Calculated properties

We ran rMS-RPBEl on In substituting for Mg (site 1 of 2) in MgCd2ZnO4 in Cm (1 in 4) (remark: doubtful: it includes the strain energy of another functional's geometry) and found that its energy of substitution is 2.54 eV. We ran r2SCAN meta-GGA on a molybdenum-for-indium substitution in ZB indium phosphide (substituted fraction x = 1/16) (remark: doubtful: the run may have ended in a false, metastable or unconverged electronic or spin state) and found that its energy of substitution is 2.09 eV. When a lead-for-aluminum substitution (site 3 of 4) in Al₄AsGa₂P₅ in Cm, no. 8 (substituted fraction x = 1/12) is calculated with GGA-PBEsol, the energy of substitution is 2.45 eV. When a hafnium-for-zirconium substitution in InMgRhZr in F-43m, no. 216 (substituted fraction x = 1/16) is calculated with SOGGA (remark: doubtful: it includes the strain energy of another functional's geometry), the energy of substitution is 0.23 eV. We ran HSE06 hybrid DFT on a magnesium-for-titanium substitution (site 1 of 3) in Pt₄Si₄Ti₃Zr in Pm, no. 6 (substituted fraction x = 1/6) (remark: doubtful: it includes the strain energy of another functional's geometry) and found that its energy of substitution is 1.55 eV. When a tantalum-for-tin substitution in cubic tin telluride (substituted fraction x = 1/16) is calculated with GGA-PBEsol, the energy of substitution is 2.45 eV. When Mo substituting for Rh in Rh in Fm-3m (1 in 27) is calculated with vdW-DF-C09 (remark: doubtful: it includes the strain energy of another functional's geometry), the energy of substitution is -1.24 eV. We ran r2SCAN meta-GGA on Re substituting for Ta in M-type GdTaO4 in C2/c (1 in 4) and found that its energy of substitution is 5.86 eV. When a magnesium-for-silicon substitution (site 3 of 4) in GeSi in R3, no. 146 (substituted fraction x = 1/24) is calculated with GGA-PBEsol, the energy of substitution is 1.50 eV. We ran r2SCAN+D3(BJ) on a scandium-for-titanium substitution in titanium trisulfide (TiS₃) in P2₁/m, no. 11 (substituted fraction x = 1/8) and found that its energy of substitution is -0.06 eV. When a zirconium-for-tantalum substitution (site 1 of 2) in CN₄Ta₃V₂ in P-6m2, no. 187 (substituted fraction x = 1/12) is calculated with MACE-MPA-0 (machine-learned potential), the energy of substitution is -0.46 eV. When an iron-for-nickel substitution in Al₆CoCu₃Ni₂ in Cmmm, no. 65 (substituted fraction x = 1/4) is calculated with HSE06 hybrid DFT (remark: doubtful), the energy of substitution is 1.16 eV. We ran MS-B86bl on a copper-for-tin substitution in D019 SnTi₃ (substituted fraction x = 1/6) (remark: doubtful: it includes the strain energy of another functional's geometry) and found that its energy of substitution is 1.57 eV. When a manganese-for-palladium substitution in Cu₆PdPt in P4/mmm, no. 123 (substituted fraction x = 1/4) is calculated with r2SCAN meta-GGA, the energy of substitution is 0.24 eV. When an iodine-for-sulfur substitution (site 5 of 10) in MoS₁₀W₄ in R3m, no. 160 (substituted fraction x = 1/30) is calculated with DFT-LDA (remark: doubtful: it includes the strain energy of another functional's geometry), the energy of substitution is 1.91 eV. When La substituting for Ca in Sr5Ca2 in C2/m (1 in 8) is calculated with PET-OMat-S (machine-learned potential), the energy of substitution is 0.53 eV.